Computed values

According to LDA, Sb₂Te in P4/nmm, tetragonal has a calculated band gap of 0.00 eV. At the MS-B86bl level, CoAuCu in P3m1, trigonal shows a calculated band gap of 0.00 eV.